HSE06 run on RbNaLi6Si2O8 [C2/m] finished: calculated Eg = 6.63 eV
HSE06 run on AuSbOSe [P21] finished: calculated Eg = 2.33 eV